Simulation summary

α-elemental tin | PBE+SOC (remark: doubtful) | D(E) averaged from about 0.2 eV below to about 0.2 eV above E_F: 0.077 states/eV per atom
hexagonal AuInSn₂ (P6̄m2) | DFT (r2SCAN) | lattice parameter along the a axis: 4.410 Å | lattice constant c: 12.33 Å | D_calc: 8.783 g/cc | ⟨d_NN⟩: 2.909 Å
tetragonal Ca₄SeTe₃ (P4̄m2) | PBE+D3 | conduction-band effective mass: 0.28 m_e
LuIn3 (Pm-3m), on the lattice of LaIn3 | MACE-MPA-0 (machine-learned potential) | G_VRH: 16.47 GPa | VRH Young's modulus: 40.38 GPa | C11: 43.76 GPa | C12: 14.97 GPa | C44: 18.02 GPa | Poisson's ratio (Voigt–Reuss–Hill average): 0.226
tetragonal titanium(IV) oxide (P4₂/nmc), cell parameters taken from HfO₂ | GW (G0W0 from PBE) | theoretical band gap: 2.83 eV; vs expt.: unstrained TiO2 (phase not stated): band gap = 3.2 eV (bulk)
tetragonal AlSi₂NbO₈ (I4̄m2) | PET-OMat-S (machine-learned potential) | mean atomic volume: 10.0 Å3/atom
tetragonal hafnium germanate (I4̄m2) | DFT (PBE) | conduction-band effective mass: 0.51 m_e
orthorhombic Ba₃Ti₂SnO₉ (Cmmm), uniaxial strain ∥ [100]: -1.2% | DFT (PBE) (remark: doubtful) | m_h* (harmonic average over directions): 1.202 m_e